Formula; Symmetry; System; Theory; Remark; Result
otherwise H-covered Si0.5Ge0.5(001)-2×1, strained to the lattice of Si (−2.0%); -; reaction Cl* + H* → HCl(g) (recombinative desorption) at the two atoms of one dimer (Si-Cl and Si-H), 2.36 nm² cell; HSE06-D3(BJ)//r2SCAN+rVV10 with a ωB97M-V cluster correction; "not checked against measurements; one random arrangement of the alloy"; "reaction energy to the separated products 3.08 eV; ΔE(ads. products), pre-desorption reaction energy 2.90 eV; ΔE_des of the gaseous product 0.18 eV"
Sc-alloyed AlN in the layered hexagonal phase (layers held flat, 33.3% Sc on cation sites, ordered in full columns along c); -; Al32Sc16N48 periodic cell, no epitaxial constraint, relaxed lattice; r2SCAN+rVV10; -; "mean q_B(Al) 2.51 e; mean q_B(Sc) 1.89 e; mean q_B(N) -2.30 e"
orthorhombic Lu-Pt compound Lu2Pt; Pnma, No. 62; structure optimized with r2SCAN, axes chosen so that c > a > b; PBEsol + Boltzmann transport with a constant relaxation time; "the same calculation in r2SCAN missed its lab check on Hall coefficients for a constant mean free path; a component's sign depends on the scattering that is assumed; so anisotropic that a polycrystal's value can lie far from the mean"; "ordinary Hall effect (OHE) coefficient in a weak a-axis magnetic field at 295 K (negative for electrons) -1.22 ×10⁻¹⁰ m³/C; ordinary R_H (B ∥ b, B → 0, 295 K) 1.91 ×10⁻¹⁰ m³/C; R_H (ordinary, B → 0, B ∥ c, T = 295 K, negative if electron-like) -1.11 ×10⁻¹⁰ m³/C; 295 K ordinary Hall coeff. (low field, avg. over directions, − for electrons, + for holes) -0.143 ×10⁻¹⁰ m³/C"
a-SiO2 (4.1 OH/nm²); -; "methoxo(methyl)bis(methylcyclopentadienyl)hafnium adsorbed on a full inhibitor layer of trimethoxy(propyl)silane (bound by Si(nPr)(OMe)3 + H* → SiC5H13O2* + CH4O; 2.8 per nm²), less one molecule per cell,, simulation cell cross-section 1.45 nm²"; transition-state theory on r2SCAN+rVV10; "not checked against measurements; one patch of a glass that a learned potential made; the slab has a lower form; with estimated vibrations"; "activation energy for molecular desorption from the Arrhenius equation at 250 °C 0.76 eV; log10(ν_des / s⁻¹) for desorption of the intact molecule at 250 °C 18.8; common logarithm of k_des in s⁻¹ for the molecularly adsorbed species leaving intact at 150 °C 9.6; common logarithm of k_des in s⁻¹ for the molecularly adsorbed species leaving intact at 250 °C 11.4; common logarithm of k_des in s⁻¹ for the molecularly adsorbed species leaving intact at 350 °C 12.6"
amorphous HfO2 with 6.7 OH per nm²; -; "C atom (bonded to 3 H and C; one of 3 alike) of intact adsorbed NEt3, coverage 0.84 per nm²"; HSE06 ΔSCF on r2SCAN+rVV10 geometries; "not checked against measurements; one small patch, and a learned potential made the glass"; core-level C 1s binding-energy shift (relative to C bonded to 3 H and C in gaseous NEt3) -0.72 eV
gas-phase dissociative ionization e⁻ + SiMe2(NMe2) → SiMe2 + NMe2⁺ + 2 e⁻; -; -; PBE0-D3(BJ)//ωB97X-D3(BJ); "not checked against measurements; a ground state's spin is unsure; the ion is taken intact, though it has a lower isomer"; minimum energy thermochemically required for the reaction at 0 K 11.65 eV
organosilicate glass (SiCOH) with one methyl group to three Si (modelled as Si30C10O55H30); -; reaction Si-O + H2 → Si-H + H-O of one molecule with one Si-O bond, at one 1.63 Å bond picked for a low transition state, with the attacked Si bonded to 4 O, and the leaving O to 2 Si at an angle of 126° to the bond; r2SCAN+rVV10; the glass is a bond-switching model; "zero-point shift in the energy of the molecular precursor state at the bond (free gas and empty glass as reference) 0.03 eV; ΔE_ZPE at the TS (vs. free gas + empty glass) 0.10 eV; zero-point contribution to the energy of reaction (referenced to the isolated molecule and pristine glass) 0.25 eV"
zinc blende GaN with Ca on 25% of the cation sites and Hf on 25% of the cation sites; -; stress-free, one quasi-random Ga24Ca12Hf12N48 cell; r2SCAN+rVV10; not checked against measurements; cell parameter a 4.786 Å
amorphous InGaZnO4 of low density (5.24 g/cm³); -; "O atom (bonded to 1 Ga and 2 Zn; 3.83 Å from the defect) at an O vacancy holding one H (charge +1; as H on metal; the missing O was bonded to 2 In, 1 Ga and 1 Zn; nearest metals Ga at 1.8 Å, Zn at 2.0 Å, In at 2.5 Å, In at 3.1 Å and In at 3.7 Å)"; r²SCAN; "such values missed their lab check; a learned potential made the glass"; "¹⁷O quadrupolar coupling constant C_Q 4.85 MHz; quadrupolar asymmetry 0.35"
bare Cu(111); -; "reaction Hf(NMe2)4 → C8H23HfN4* + H* (by C-H scission; Hf(NMe2)4 = tetrakis(dimethylamido)hafnium) at a full inhibitor layer of trichloro(propyl)silane (bound by Si(nPr)Cl3 → SiC3H7Cl2* + Cl*; 2.0 per nm²), less one molecule per cell,, 1.48 nm² cell, gas at 10 Pa"; transition-state theory on r2SCAN+rVV10; "not checked against measurements; the inhibitors move aside, over an unknown barrier; with estimated vibrations"; "Arrhenius E_a of the reaction from the adsorbed state at 250 °C 0.58 eV; log10 of the prefactor of the reaction from the adsorbed state in s⁻¹ at 250 °C 9.9; log10[k(250 °C)/s⁻¹] for the adsorbed precursor state reacting 4.3; log10 k_r (reverse reaction, k_r in s⁻¹) at 250 °C 8.3; log10 of the reactive sticking probability at 250 °C -3.8"
[Ru(N2H4)(H2O)5]3+ in water; -; "octahedral, doublet, ligand bound by 1 amine N; ligand, in any protonation state: hydrazine"; B3LYP-D4/C-PCM with no outer waters; -; "bond length d(Ru–N) to the amine donor 2.083 Å; d_min(Ru–OH2) 2.030 Å; greatest ruthenium–oxygen bond length to an aqua ligand 2.132 Å"
amorphous Si3N4 with surface densities of 4.3 NH2 and 4.3 NH per nm²; -; "reaction C2H7ClNSi* + H* → C2H8ClNSi at a full inhibitor layer of dichlorodimethylsilane (bound by SiMe2Cl2 + H* → SiC2H6Cl* + HCl; 2.6 per nm²), simulation cell cross-section 1.16 nm²"; rev-vdW-DF2//r2SCAN+rVV10; "r2SCAN+rVV10 missed its lab check on layers' densities and losses; its edge-sharing tetrahedra may be unusually reactive; one patch of a glass that a learned potential made; the slab has a lower form"; reaction energy to the separated products 3.16 eV
hexagonal ruthenium; P63/mmc, No. 194; diffusion of interstitial chlorine, slowest diffusion direction, almost isotropic; r2SCAN + harmonic transition-state theory; "not checked against measurements; the small cell strains the interstitial, raising its energy; the small cell strains the saddle, raising its energy; most of the impurity would be trapped at vacancies, so a measured diffusivity would be lower"; "log₁₀ D (D in m²/s) at 100 °C -18.4; log₁₀ D (D in m²/s) at 400 °C -13.1; log₁₀ D (D in m²/s) at 800 °C -10.6; activation energy for diffusion from the Arrhenius slope at 400 °C 0.87 eV; log₁₀ of the diffusivity prefactor in m²/s at 400 °C -6.5"
C2H5* fragmentation step giving CH3* + CH2* on a HfN(100) slab with an Hf/N mixed termination; -; -; optB88-vdW//rev-vdW-DF2; "the same calculation in rev-vdW-DF2 missed its lab check; the program warned about an electronic state"; activation energy (E_a) relative to the adsorbed reactant state 1.80 eV
O vacancy near the interface of amorphous HfO2 on one-layer WS2; -; 3.2 Å into the amorphous HfO2 from interface 1, total charge +1, reaction: H in the O vacancy → the vacancy + H on a nearby anion; r2SCAN+rVV10; "one path at one site in one model; the products have a lower arrangement; not checked against measurements"; "activation energy of the reverse reaction 0.42 eV; energy difference between final and initial states, E_f − E_i 2.04 eV"
w-AlN:B with B at 16.7% of cation sites; -; (0001) epitaxial film, biaxial strain of +2%, alloy modelled by one Al40B8N48 SQS, spatially uniform P reversal passing through hexagonal BN-like layers; PBEsol; not checked against measurements; "polarization reversal barrier 275.4 meV per formula unit; energy of the switched state relative to the initial state, with the dopant sites unchanged 1.4 meV per formula unit"
interstitial H near the interface of nitrided SiO2 on 4H-SiC(11-20); -; 1.5 Å into the amorphous SiO2 from interface 2, bonded to 1 N at charge +1, bonded to 1 Si at charge -1, Fermi level at the VBM of 4H-SiC, against H2 molecules; HSE06; "one site in one model; its depth differs with its charge; not checked against measurements"; formation energy of the +1 charge state -1.45 eV
H_i point defect near the interface of a-HfO2 on a-InGaZn4O7; -; d = 4.7 Å from interface 1 into a-HfO2, bonding: 1 O (q = +1), 3 Hf (q = -1); r²SCAN; "one site in one model; one charge is only metastable; the same calculation in HSE06 missed its lab check"; +1/-1 CTL referenced to the VBM of amorphous InGaZn4O7 3.05 eV
La-substituted wurtzite AlN (16.7% of all cation sites) with neighboring c-plane cation layers filled one by one; -; mechanically free, Al40La8N48 cell, homogeneous polarity inversion along the layered hexagonal pathway; r2SCAN+rVV10; -; "mean anion displacement relative to the cations 1.283 Å; Z* of an anion averaged over its travel -2.80 e"
the gas-phase reaction Fe(Me-amd)3 + H2O → Fe(OH)(Me-amd)2 + HMe-amd; -; Me-amd: N,N'-dimethylacetamidinato; PBE0-D3(BJ); "not checked against measurements; a ground state's spin is unsure"; "reaction enthalpy at 298 K 6.1 kJ/mol; reaction entropy at 298 K and 1 bar 36 J/(mol K)"
aqueous [Fe(C5H9NO2)(OH)(H2O)4]²⁺; -; "octahedral, sextet, ligand bound by 1 carboxyl O, protonated at amine N; ligand, in any protonation state: L-prolinate"; B3LYP-D4/C-PCM with no outer waters; -; "iron–carboxyl oxygen bond length 1.990 Å; Fe–O_OH distance 1.840 Å; d_min(Fe–OH2) 2.106 Å; greatest iron–oxygen bond length to an aqua ligand 2.181 Å"
freestanding (11-20)-oriented film of wurtzite GaN (P63mc, 10 cation layers thick); -; NH3 adsorbed on both faces, 1 per 29 Å² on each; r2SCAN+rVV10; not checked against measurements; "mean cation q_Bader (cation layer 1 from the surface, two-face average) 1.58 e; mean cation q_Bader (cation layer 2 from the surface, two-face average) 1.63 e; mean cation q_Bader (cation layer 3 from the surface, two-face average) 1.62 e; mean cation q_Bader (cation layer 4 from the surface, two-face average) 1.62 e; mean cation q_Bader (cation layer 5 from the surface, two-face average) 1.62 e"
gaseous ReF6; -; name: rhenium hexafluoride; binary-encounter-Bethe (BEB) theory on Hartree-Fock orbitals with an ωB97M-V threshold; "not checked against measurements; Hartree-Fock's electronic state may differ from DFT's"; "electron collisional ionisation rate coefficient in a Maxwellian plasma with kT_e = 2 eV 1.4e-17 m³/s; electron collisional ionisation rate coefficient in a Maxwellian plasma with kT_e = 3 eV 2e-16 m³/s; electron collisional ionisation rate coefficient in a Maxwellian plasma with kT_e = 5 eV 2.7e-15 m³/s; electron collisional ionisation rate coefficient in a Maxwellian plasma with kT_e = 10 eV 2.7e-14 m³/s"
Ga dangling bond (backed by three N) with added Cl near the interface of SiO2 on the polar faces of GaN; -; in the GaN, 0.7 Å away from interface 1 with SiO2, gallium face (0001); HISS; "one site in one model; a lower structure may be missing; the passivant also bonds to other atoms; the passivant doesn't stay bonded at the defect; the defect moves or rebonds away from this site; the same calculation in HSE06 missed its lab check"; thermodynamic charge-state transition energy (+2/0) from the valence band top of GaN 0.52 eV